DFT results

Q: What does harmonic transition-state theory on r2SCAN+rVV10//rev-vdW-DF2 give for HCOOH* decomposition to CHOH* and O* on the (111) face of rhodium carrying 1.3 acetylacetonate groups per square nanometer (1.57 nm² cell, acac: acetylacetonate) (remark: the same calculation in rev-vdW-DF2 missed its lab check on clean surfaces' barriers; the barrier may be too high, as the path starts above the reactants' lowest state; any barrier to entering the layer is left out; the slab's lower magnetic state isn't used)?
A: The log10 of the reaction probability per collision from the gas (300 °C, if the layer doesn't block it) is -4.8.

Task: estimate the harmonic transition-state theory on optB88-vdW//rev-vdW-DF2 result for the surface step chd* → cyclo[CH2CHCHCHCHCH]* + H* on the Mo(110) surface carrying 5.3 preadsorbed I per nm² (1.12 nm² cell, chd: 1,3-cyclohexadiene) (remark: the same calculation in rev-vdW-DF2 missed its lab check on clean surfaces' barriers; the layer rearranges into a higher form than its reference, and a lower one may exist; any barrier to entering the layer is left out; may be too fast, as any rise to the separated fragments isn't counted).
Answer: log10 of the reaction probability per collision from the gas (300 °C, if the layer doesn't block it) -4.8